DFT results

Calculations on a surface O atom (bonded to H and Si, and to Hf of the adsorbate; donating an H bond to O; level with the adsorbate-free surface's top heavy atom; one of 3 alike) beside intact adsorbed HfF4 on OH-terminated 4H-SiC(0001) (one OH per surface Si atom) (θ = 1.02 nm⁻²) with HSE06 ΔSCF on r2SCAN+rVV10 geometries (remark: its lab check passed, but had no case like this; an idealized termination) yield a core-level O 1s binding energy (from the vacuum level of the adsorbate-free surface, calibrated to one measured line) of 537.48 eV.
With PBE0-D3(BJ)//ωB97X-D3(BJ), we obtain for the gas-phase dissociation AlBrI2 → AlBrI + I (remark: not checked against measurements) a bond dissociation energy at 0 K of 3.31 eV.